First-principles data

Crystal & Symmetry & System & Functional & Remark & Surface energy per unit area [J/m^2] \\
\hline
ScS & P6₃/mmc & (11-20) face, 3.6 Å slab & DFT-LDA & doubtful: it includes the strain energy of another functional's geometry & 1.12 \\
LaIrSbO & P4/nmm & (100) surface, 6.3 Å film & HSEsol+SOC & doubtful: it includes the strain energy of another functional's geometry & 1.23 \\
InGa₃N₂As₂ & P3m1 & (11-20) face, 3.6 Å slab & DFT (PBEsol) & doubtful: the cells may differ in a second way, such as a distortion that only some of them made, so their differences needn't come from the stated change & 0.04 \\
BeZnSe₂ & Pmc2₁ & (010) face, 13.2 Å slab & r2SCAN meta-GGA & - & 0.47 \\